Simulation summary

HSE06 hybrid DFT gives H8Co3P2O12 [P2_1/c, no. 14] a magnetization M of 0.36 μB per atom.

PBEsol+SOC gives PdNi5 [P-62m] a magnetization M of 0.59 μB per atom.

r2SCAN meta-GGA gives PtCo4Ni3 [Pmm2] (+2% biaxial strain in the (010) plane, other dimensions held) a magnetization M of 1.27 μB per atom.

HSE06 hybrid DFT predicts that MnNbO3 [R-3, no. 148] has a magnetization M of 0.80 μB per atom.

r2SCAN-L predicts that CoNi4 [R-3m, no. 166] (uniaxially strained by +2.4% along [0001]) has a magnetization M of 0.87 μB per atom.

r2SCAN meta-GGA gives MnCrF6 [R-3, no. 148] a magnetization M of 0.88 μB per atom.

DFT-LDA gives Fe2Co3Ga [P-3m1, no. 164] (ε_biax = +3% in the (0001) plane) a magnetization M of 1.56 μB per atom.

r2SCAN meta-GGA gives MnPd10 [C2/m] a magnetization M of 0.69 μB per atom.

r2SCAN meta-GGA gives Co3CuNi4 [Cm, no. 8] (+3% biaxial strain in (001), no Poisson relaxation) a magnetization M of 1.08 μB per atom.

HSE06 hybrid DFT predicts that TiVCr2N4 [Pm] (remark: doubtful) has a magnetization M of 0.47 μB per atom.

r2SCAN-L predicts that Co2Pt [P-3m1, no. 164] (ε_biax = -1% in the (0001) plane) has a magnetization M of 1.26 μB per atom.

DFT (PBEsol) gives NpMn2 [Fd-3m] (remark: doubtful: the run may have ended in a false, metastable or unconverged electronic or spin state) a magnetization M of 0.52 μB per atom. Measurements on NpMn2 (Laves phase, Fd-3m) find a saturation moment per atom of 0.133 μB (polycrystal, 5 K, extrapolated to saturation).

AK13 predicts that FrKMnF5 [Pmmm] (+5.4% shear strain between [001] and [100]) has a magnetization M of 0.00 μB per atom.

SCAN+rVV10 gives CoPt4Zn [P4/mmm] a magnetization M of 0.46 μB per atom.

DFT-LDA predicts that NbCo2Pb [Fm-3m, no. 225] has a magnetization M of 0.34 μB per atom.

vdW-DF-C09 predicts that C10H22MnN4O16P4 [P-1, no. 2] has a magnetization M of 0.09 μB per atom.

HSE06 hybrid DFT gives Fe13Ge3 [Pm-3m] (-1.5% uniaxial strain along [111]) a magnetization M of 2.34 μB per atom.

r2SCAN meta-GGA predicts that IrCoNi2Al4 [Amm2, no. 38] has a magnetization M of 0.12 μB per atom.

DFT-LDA predicts that WIr2Co [Amm2, no. 38] has a magnetization M of 0.07 μB per atom.

optPBE-vdW gives GdCoGa2 [Cmmm, no. 65] a magnetization M of 1.76 μB per atom.

WC predicts that Co3Cu [P-6m2, no. 187] (ε_biax = +1.6% in the (0001) plane) has a magnetization M of 1.16 μB per atom.

DFT (PBEsol) gives Co3AgCu4 [Cm] (+1.12% shear strain between [100] and [010]) a magnetization M of 0.60 μB per atom.

MS1 gives MgRuO4 [I4_1/a, no. 88] a magnetization M of 0.32 μB per atom.

PBEsol+SOC gives Hf3VFe4 [P4/mmm, no. 123] a magnetization M of 0.12 μB per atom.

r2SCAN meta-GGA predicts that MnHg3Se4 [P-43m] (spins alternating (001) planes) has a magnetization M of 0.00 μB per atom.

GAM gives Co6Fe3Al2In [Immm] (-2.25% uniaxial strain along [100]) a magnetization M of 1.31 μB per atom.

LDA+SOC predicts that vanadium ditelluride [P6_3mc, no. 186] has a magnetization M of 0.21 μB per atom.

HSE06 hybrid DFT predicts that UNi2P2 [I4/mmm, no. 139] (uniaxially strained by +0.75% along [110]) has a magnetization M of 0.48 μB per atom.

DFT (PBEsol) gives perovskite-type Mn4C (uniaxially strained by +2.4% along [001]) (remark: doubtful) a magnetization M of 0.01 μB per atom.

r2SCAN+rVV10 predicts that Ba3FeNb2O9 [P-3m1, no. 164] has a magnetization M of 0.27 μB per atom.

DFT (PBEsol) gives TaCo6Cu [P4/mmm] (+3% uniaxial strain along [001]) a magnetization M of 0.91 μB per atom.

DFT (PBEsol) predicts that AlV3C2N2 [P-6m2, no. 187] has a magnetization M of 0.06 μB per atom.